Computed values

DFT (r2SCAN) predicts that an O atom (bonded to 2 In and 1 Ga; 3.76 Å from the defect) at an O vacancy holding one H (charge +1; as H on metal; the missing O was bonded to 2 Ga and 1 Zn; nearest metals Ga at 1.8 Å, Ga at 2.1 Å, Zn at 2.7 Å, In at 3.6 Å and In at 3.9 Å) in amorphous InGaZnO4 of low density (5.24 g/cm³) (remark: not checked against measurements; a learned potential made the glass; without the cell's charged background, about 0.2 eV higher per unit of positive charge; with the core hole its sign may differ) has an initial-state chemical shift of the O 1s binding energy from its mean in the defect-free film of -0.02 eV and an initial-state O 1s core-level binding energy shift relative to the same atom in the defect-free structure of 0.00 eV.